Relaxed structures from a DFT study of a free-standing (-101) film of 8 cation layers cut from monoclinic (P21/c) HfO2; with 3 HF taken up on each face per 35 Å² cell

They can include metastable forms, forms that only their symmetry keeps from distorting, and reference structures, such as a clean host or a free molecule. Many lattices were held, and may come from another functional. Learned potentials proposed many of the starting structures, and made any amorphous part.

A film (6 F, 6 H, 16 Hf and 32 O atoms), relaxed in r2SCAN+rVV10:
60
Lattice="5.1829 0 0 0 6.6928 0 0 0 32.5" pbc="T T F"
F 1.309 2.577 7.024
H 4.879 2.958 7.134
O 3.994 3.38 7.24
H 4.178 4.342 7.268
F 4.268 5.931 7.929
H 0.652 0.51 8.105
F 1.816 4.845 8.114
Hf 2.396 2.814 8.671
O 1.282 0.771 8.801
O 3.677 1.368 9.345
Hf 2.866 6.116 9.351
O 3.453 4.171 9.895
O 0.881 3.026 10.04
Hf 0.176 1.14 10.703
O 1.272 5.838 10.829
Hf 4.983 4.323 11.238
O 3.966 6.286 11.158
O 4.373 2.407 11.932
O 1.757 1.307 12.023
Hf 2.362 6.065 12.692
O 1.334 4.101 12.816
O 3.834 4.564 13.083
Hf 2.789 2.601 13.223
O 3.397 0.661 13.891
O 0.803 6.271 13.989
Hf 0.195 4.331 14.647
O 1.235 2.364 14.78
O 3.915 2.834 15.06
Hf 4.954 0.866 15.196
O 4.351 5.616 15.861
O 1.76 4.538 15.951
Hf 2.362 2.596 16.616
O 1.326 0.628 16.747
O 3.826 1.097 17.03
Hf 2.785 5.823 17.165
O 3.389 3.883 17.827
O 0.797 2.803 17.913
Hf 0.198 0.861 18.583
O 1.236 5.592 18.723
O 3.922 6.05 19.002
Hf 4.952 4.087 19.123
O 4.354 2.149 19.791
O 1.798 1.059 19.851
O 1.376 3.886 20.649
Hf 2.391 5.83 20.566
O 3.861 4.311 20.991
Hf 2.765 2.321 21.101
O 3.425 0.433 21.78
O 0.84 6.006 21.914
O 1.055 2.069 22.384
Hf 0.29 4.027 22.468
O 3.893 2.662 23.047
Hf 4.992 0.632 23.105
H 3.21 3.033 23.646
F 1.799 4.176 23.742
F 4.453 5.281 23.734
F 1.005 0.481 24.701
H 2.572 0.648 24.731
O 3.556 0.743 24.848
H 3.807 0.056 25.476

A film (6 F, 6 H, 16 Hf and 32 O atoms), relaxed in r2SCAN+rVV10:
60
Lattice="5.1829 0 0 0 6.6928 0 0 0 32.3" pbc="T T F"
H 4.133 3.205 7.016
F 1.943 2.413 7.33
O 4.255 3.386 7.954
H 4.505 4.333 8.041
F 4.298 5.948 8.454
H 0.633 0.528 8.598
F 1.806 4.826 8.604
Hf 2.421 2.806 9.178
O 1.264 0.791 9.291
O 3.657 1.357 9.892
Hf 2.856 6.116 9.854
O 3.477 4.18 10.381
O 0.887 3.026 10.541
Hf 0.18 1.143 11.206
O 1.282 5.842 11.326
Hf 4.993 4.324 11.742
O 3.972 6.278 11.663
O 4.376 2.413 12.433
O 1.756 1.307 12.537
Hf 2.373 6.068 13.198
O 1.343 4.104 13.32
O 3.844 4.564 13.59
Hf 2.798 2.601 13.73
O 3.412 0.662 14.392
O 0.818 6.27 14.503
Hf 0.204 4.331 15.153
O 1.245 2.363 15.289
O 3.924 2.834 15.566
Hf 4.964 0.866 15.704
O 4.354 5.618 16.361
O 1.762 4.536 16.467
Hf 2.372 2.595 17.123
O 1.334 0.626 17.26
O 3.837 1.098 17.538
Hf 2.796 5.823 17.673
O 3.409 3.883 18.325
O 0.819 2.797 18.433
Hf 0.208 0.859 19.097
O 1.253 5.588 19.238
O 3.934 6.051 19.503
Hf 4.963 4.087 19.629
O 4.355 2.152 20.294
O 1.787 1.051 20.392
Hf 2.401 5.828 21.083
O 1.383 3.866 21.165
O 3.872 4.314 21.489
Hf 2.776 2.319 21.616
O 3.484 0.433 22.276
O 0.874 5.98 22.43
O 1.094 2.091 22.976
Hf 0.282 4.037 22.972
O 3.879 2.69 23.518
Hf 4.994 0.645 23.648
H 3.252 2.945 24.218
F 4.408 5.308 24.204
F 1.672 4.22 24.405
O 1.398 0.081 25.09
H 1.576 5.81 25.07
H 2.287 0.498 25.187
F 3.891 0.883 25.284
